3C-SiC [F-43m], interstitial Na, charge +1, no free-carrier scattering, 1e20 defects/cm³
functional: PBEsol (partly with r2SCAN force constants) + T-matrix and Boltzmann transport
remark: the same calculation in r2SCAN missed its lab check on dopants that give free carriers; the defect's scattering is probably a little low
mean phonon-defect scattering rate from the force-constant change alone (2 THz): 0.12 ns⁻¹
mean phonon-defect scattering rate from the force-constant change alone (3 THz): 0.69 ns⁻¹
mean phonon-defect scattering rate from the force-constant change alone (4 THz): 2.6 ns⁻¹
mean phonon-defect scattering rate from the force-constant change alone (6 THz): 16 ns⁻¹
mean phonon-defect scattering rate from the force-constant change alone (8 THz): 78 ns⁻¹
mean phonon-defect scattering rate from the force-constant change alone (12 THz): 190 ns⁻¹

a-InGaZnO (In:Ga:Zn = 1:4:1), In atom (neighbours O at 2.09, 2.12, 2.19, 2.21 and 2.21 Å; nearest metal Ga at 3.03 Å; 4.35 Å from the defect) at an O vacancy (charge +1; the missing O was bonded to 2 Ga and 1 Zn; nearest metals Ga at 1.8 Å, Ga at 1.9 Å, Zn at 2.2 Å, Zn at 3.6 Å and Zn at 3.7 Å)
functional: HSE06 on r2SCAN geometries
remark: not checked against measurements; a learned potential made the glass; this method's Ga and In couplings were 30 to 70% too small in two measured radicals; the isotropic part lacks core polarization; this form is never the stable one in HSE06
isotropic ¹¹⁵In hyperfine coupling: 97.0 MHz
principal ¹¹⁵In hyperfine value (smallest in size): 96.0 MHz
principal ¹¹⁵In hyperfine value (middle in size): 96.0 MHz
principal ¹¹⁵In hyperfine value (largest in size): 99.0 MHz

a-InGaZnO (In:Ga:Zn = 3:1:1), O atom (bonded to 3 In and 1 Ga; 3.30 Å from the defect) at an O vacancy (charge +2; the missing O was bonded to 2 In and 2 Zn; nearest metals In at 2.2 Å, In at 2.3 Å, Zn at 2.4 Å, Zn at 2.8 Å and Zn at 3.0 Å)
functional: DFT (r2SCAN)
remark: such values missed their lab check; a learned potential made the glass; the sign means little, as η is near 1
quadrupole coupling C_Q of ¹⁷O: -1.51 MHz
field-gradient asymmetry η: 0.92

IGZO [#10], Mg–O defect pair (Mg_Zn–Oᵢ), Ga and Zn ordered in rows, charge -2, atom: O with 1 Ga at 1.87 Å, 2 Zn at 1.96 to 2.16 Å, 1 Mg at 2.14 Å and 1 O at 2.39 Å, part of the defect
functional: DFT (r2SCAN)
Bader charge of O (ground state): -1.33 e

ZnO (wurtzite), Ca content 8.33% of cation sites, (0001) film, +3% biaxial strain, one Zn₄₄Ca₄O₄₈ SQS
functional: r2SCAN+rVV10
remark: not checked against measurements
lattice constant a: 3.369 Å
lattice constant c: 5.004 Å

Si dangling bond bonded to two Si atoms and one Ge atom near the interface of a HfO₂/SiO₂ gate stack on strained Si₀.₅Ge₀.₅(001), Si₀.₅Ge₀.₅ at the in-plane lattice constant of Si, 0.5 Å into the Si0.5Ge0.5 from interface 1, the upper (001) face of Si0.5Ge0.5 against SiO2, total charge 0, reaction: Si• + H2 → Si-H + H
functional: r2SCAN+rVV10 + transition-state theory with a kT/h prefactor
remark: one path at one site in one model; the bonds that change differ from those named; the released atom ends up bonded, not free; the same calculation in HSE06 missed its lab check
log10 of the zero-point-corrected forward rate per second (at 125 °C): -3.6
log10 of the zero-point-corrected forward rate per second (at 400 °C): 3.4
log10 of the zero-point-corrected reverse rate per second (at 125 °C): -0.6
log10 of the zero-point-corrected reverse rate per second (at 400 °C): 5.1

gas-phase dissociative ionization e⁻ + Zn(NEtMe)2 → Zn(NEtMe)⁺ + NEtMe + 2 e⁻
functional: PBE0-D3(BJ)//ωB97X-D3(BJ)
remark: not checked against measurements
thermochemical threshold energy at 0 K: 9.94 eV

the gas-phase dissociative electron attachment e⁻ + PtOF2 → PtOF⁻ + F
functional: ωB97M-V//ωB97X-D3(BJ)
remark: not checked against measurements
thermochemical threshold energy at 0 K: -0.95 eV

TiO₂ (anatase, (101) surface, no adsorbates), ordered monolayer of the carboxylic acid C13H10O2 (R-COOH → RCOO* + H*, R = biphenyl-4-yl, H* on a surface anion), coverage 5.17 molecules nm⁻², 2 per surface cell
functional: rev-vdW-DF2
remark: this kind of calculation missed its lab check; such changes were mostly too negative; protons moved, so the layer isn't quite the equation's product
change in work function on coating (the step in the vacuum level, with no band bending): -2.20 eV

an isolated pair of neutral C and Ti atoms, lowest electronic state found, relative to the separate atoms
functional: scalar-relativistic ωB97M-V
remark: not checked against measurements
interaction energy (0.8 Å apart): 58.81 eV
interaction energy (0.9 Å apart): 31.97 eV
interaction energy (1 Å apart): 16.22 eV
interaction energy (1.1 Å apart): 7.164 eV
interaction energy (1.2 Å apart): 1.940 eV
interaction energy (1.3 Å apart): -1.043 eV

chlorine-terminated m-HfO₂(1̄11) with a Cl surface density of 9.2 nm⁻², reaction Hf* + 4 Cl* + 2 HCOOH(g) → Hf vacancy + HfCl2(HCOO)2(g) + 2 HCl(g) at a top Hf atom (originally bonded to 4 O and 3 Cl), A = 1.31 nm² per surface cell
functional: RPBE//r2SCAN+rVV10
remark: r2SCAN+rVV10 missed its lab check on which materials etch; includes the strain of a crowded layer; may include a rearrangement of the surface
overall reaction energy per atom removed: -1.98 eV

doubly H-occupied O vacancy in amorphous indium gallium zinc oxide (In:Ga:Zn = 4:1:1), averaged over sites
functional: HISS + transition-state theory with r2SCAN prefactors
remark: a learned potential made the glass; not checked against measurements; in r2SCAN it would probably ionise first at some sites
log10 of the lowest-barrier hop's rate per second (charge 0, H moves among the metals, at 100 °C): -0.8
log10 of the lowest-barrier hop's rate per second (charge 0, H moves among the metals, at 250 °C): 3.1
log10 of the lowest-barrier hop's rate per second (charge 0, H moves among the metals, at 400 °C): 5.3

polar orthorhombic (Pca21) ZrO2 with La on 6.25% of the cation sites and compensating vacancies on 1.56% of the O sites, (111) film at -2% biaxial strain, one quasi-random Zr30La2O63 cell, single domain, axis 1 the long one and 3 along the polarization as counted from fluorite
functional: r2SCAN+rVV10
remark: not checked against measurements
elastic constant C11: 377 GPa
elastic constant C22: 358 GPa
elastic constant C33: 363 GPa
elastic constant C23: 123 GPa
elastic constant C13: 127 GPa
elastic constant C12: 155 GPa

gas-phase dissociation ZnEt(OSiMe3) → Zn(OSiMe3) + C2H5
functional: r2SCAN-D4//ωB97X-D3(BJ)
remark: not checked against measurements
bond dissociation energy at 0 K: 2.79 eV

the aqueous cleavage of the Si-H bond of Si(BH3⁻)(SiH3)(OH)-H (a cluster model of silicon with boron) by F⁻, 3 further explicit waters, etchant at 1 mol/L, associative path
functional: PBE0-D3(BJ)/SMD//B3LYP-D4
remark: this method missed its lab check; continuum solvation is poor at so high a charge
Gibbs energy barrier at 25 °C (largest rise from the reactants or any minimum reached first): 110.8 kJ/mol
log10 of the Eyring rate per bond in s⁻¹ (25 °C, 1 mol/L of etchant): -6.6

monoclinic ZrO2 [P21/c], C on O's site, charge +3, spin 1/2, on the O site with 3 Zr at a mean 2.09 Å, about C1 symmetry, nucleus: O with 4 Zr at 2.11 to 2.32 Å, 4.22 Å from the atom with the most spin
functional: PBEsol on HSE06 geometries
isotropic ¹⁷O hyperfine coupling a: -5.71 MHz
axial ¹⁷O hyperfine coupling b (A∥ = a + 2b): -2.32 MHz
quadrupole coupling eQVzz/h of ¹⁷O: 0.63 MHz
net spin on the atom (in its Voronoi cell): 0.016 electrons

α-germanium, Ge self-interstitial, at the measured lattice, charge +1, spin 1/2, about Cs symmetry, nucleus: Ge with 6 Ge at 2.47 to 2.88 Å, part of the defect, 2.49 Å from the atom with the most spin
functional: DD-PBE0 on HSE06 geometries
remark: this charge is never the stable one
net spin on the atom (in its Voronoi cell): 0.052 electrons

InGaZnO₄ (R3m) containing 3.1×10²¹ cm⁻³ of H_O defects (6.25% of O sites), crystal with Ga and Zn in separate layers, periodic array of neutral dopants, site beside 1 Ga and 3 Zn, at the undoped r2SCAN lattice, no spin-orbit coupling
functional: DFT (r2SCAN)
remark: not checked against measurements
dopant scattering potential for electrons (rms matrix element times cell volume, between states 1.12 Å⁻¹ apart and 2.69 eV from the band edge): 140 eV Å³

H₃O⁺-assisted cleavage of the Si–O bond by HF in water for the Si(OSiH₃)₃-OH cluster model of SiO₂, 1 M pre-complexed etchant, +3 explicit H2O, associative route
functional: PBE0-D3(BJ)/SMD//B3LYP-D4
remark: this method missed its lab check
Gibbs energy barrier at 25 °C (largest rise from the reactants or any minimum reached first): 77.3 kJ/mol
log10 of the Eyring rate per bond in s⁻¹ (25 °C, 1 mol/L of preassociated etchant): -0.8

substitutional H on an O site in amorphous indium zinc oxide (In/Zn = 1/3), H attached to both Zn (1.74 Å) and In (1.86 Å), 2.63 Å from the closest O, charge state q = +1
functional: DFT (r2SCAN)
remark: a learned potential made the glass; this method's wavenumbers just missed their lab check
highest harmonic wavenumber of H: 1522 cm-1
Bader charge of H: -0.44 e

clean Cu(100), ordered monolayer of the thiol C12H10S (R-SH → RS* + ½ H2, R = biphenyl-4-yl), coverage 4.51 molecules nm⁻², 2 per surface cell
functional: r2SCAN+rVV10 on rev-vdW-DF2 geometries
remark: not checked against measurements
work function of the uncoated surface: 4.65 eV

SiH2 adsorbed on Si-terminated NbSi2(10-12)
functional: optB88-vdW//rev-vdW-DF2
remark: the same calculation in rev-vdW-DF2 missed its lab check
formation energy (against SiH4(g) and H2(g)): -0.66 eV

amorphous In-Zn-O with In:Zn = 1:1, In atom (bonded to 6 O; 3.94 Å from the defect) at interstitial H (charge -1; as H on metal; nearest metals In at 1.8 Å, In at 2.0 Å, In at 2.9 Å, In at 2.9 Å and In at 3.0 Å)
functional: DFT (r2SCAN)
remark: not checked against measurements; a learned potential made the glass; usually not the lowest form at this charge; without the cell's charged background, about 0.2 eV higher per unit of positive charge; with the core hole its sign may differ
initial-state In 1s binding-energy shift (relative to its element's mean in the defect-free film): 0.40 eV
initial-state In 1s binding-energy shift (relative to the same atom without the defect): -0.01 eV

β-silicon nitride [#176], Si-site Ta, direction-averaged, q = +1, n_def = 1e20 cm⁻³, carrier-phonon scattering not included
functional: PBEsol (partly with r2SCAN force constants) + T-matrix and Boltzmann transport
remark: the same calculation in r2SCAN missed its lab check on dopants that give free carriers; the defect's scattering is probably a little low; this method makes the pure crystal's conductivity far too high
added thermal resistivity at 300 K: 14 m K/kW

aqueous [Ce(C₂H₃O₂)(H₂O)₇]²⁺ ion, tricapped trigonal prismatic, doublet, ligand bound by 2 carboxyl O; ligand, in any protonation state: acetate
functional: B3LYP-D4/C-PCM with no outer waters
shortest bond length from Ce to the ligand's carboxyl O: 2.533 Å
longest bond length from Ce to the ligand's carboxyl O: 2.566 Å
shortest bond length from Ce to water: 2.593 Å
longest bond length from Ce to water: 2.650 Å

the aqueous cleavage of the Si-Si bond of SiH3-SiH3 (a cluster model of silicon) by F⁻ with NH4⁺, 3 further explicit waters, etchant at 1 mol/L, its parts already together, associative path
functional: PBE0-D3(BJ)/SMD//B3LYP-D4
remark: this method missed its lab check; the change with temperature is unreliable; rough, as its top isn't a saddle
log10 of the Eyring rate per bond in s⁻¹ (80 °C, 1 mol/L of preassociated etchant): -3.5

clean Ru(0001), reaction Ru(EtCp)2 → C14H17Ru* + H* (by C-H scission; Ru(EtCp)2 = bis(ethylcyclopentadienyl)ruthenium) at a full inhibitor layer of benzenethiol (bound by PhSH → C6H5* + S* + ½ H2; 1.9 per nm²), surface cell area 1.57 nm², p = 10 Pa
functional: transition-state theory on r2SCAN+rVV10
remark: not checked against measurements; an unconfirmed saddle; the inhibitors move aside, over an unknown barrier; with estimated vibrations
log10 of the net rate per site in s⁻¹, ignoring competing reactions (150 °C): -28.7
log10 of the net rate per site in s⁻¹, ignoring competing reactions (250 °C): -23.5
log10 of the net rate per site in s⁻¹, ignoring competing reactions (350 °C): -20.0

In on Al's site near the interface of amorphous Al2O3 on amorphous InGaZnO4, 5.1 Å into the amorphous Al2O3 from interface 1, at a site bonded to 5 O
functional: DFT (r2SCAN)
remark: one site in one model; shallow levels aren't counted
stable charge across the gap of amorphous InGaZnO4: 0.00 e

amorphous Ga-Zn-O with Ga:Zn = 2:1, O atom (of those within 4 Å) whose 1s level changes most at an O vacancy holding one H (charge -1; with two electrons trapped on metals)
functional: LAK ΔSCF on r2SCAN geometries
remark: not checked against measurements; a learned potential made the glass; without the cell's charged background, about 0.2 eV higher per unit of positive charge; some sites include a lasting rearrangement of the glass; most sites are probably less stable than at charge +1
core-level O 1s binding-energy shift (relative to its element's mean in the defect-free film, mean over 6 sites): -0.39 eV
core-level O 1s binding-energy shift (relative to its element's mean in the defect-free film, lowest of 6 sites): -0.97 eV
core-level O 1s binding-energy shift (relative to its element's mean in the defect-free film, highest of 6 sites): 0.62 eV

α-quartz silica [#154], B–P defect pair (B_Si–P_Si), charge 0, C1 symmetry, local vibrational mode: the 6th highest of 6, in a phonon gap
functional: DFT (r2SCAN)
remark: its lab check passed, but had no case like this
isotope shift of the harmonic wavenumber (¹⁰B in place of ¹¹B at the defect's B): 8.0 cm-1

the gas-phase ligand exchange Ga(CH3)3 + TiCl4 → Ga(CH3)2Cl + Ti(CH3)Cl3
functional: ωB97X-D3(BJ)
Ga-Cl distance (new bond in the first product): 2.17 Å
Ga-Cl Mayer bond order (new bond in the first product): 1.04
Hirshfeld charge on the Ga in the first product: 0.53 e
Ti-C distance (new bond in the second product): 2.01 Å
Ti-C Mayer bond order (new bond in the second product): 1.20
Hirshfeld charge on the Ti in the second product: 0.45 e

a-SiC:H with 42 at.% H (modeled as Si₄₀C₄₄H₆₀), reaction Si-Si + HCl → Si-Cl + H-Si of one molecule with one Si-Si bond, at one 2.39 Å bond picked as typical, with the attacked Si bonded to 1 H, 2 C and 1 Si, and the leaving Si to 2 C and 2 Si at angles of 95°, 115° and 130° to the bond, with the molecule beside it, before it reacts
functional: r2SCAN+rVV10
remark: the glass is a bond-switching model
Bader charge of the attacked Si: 2.02 e
Bader charge of the leaving Si: 1.65 e
Bader charge of the molecule's Cl: -0.32 e
Bader charge of the transferred H: 0.30 e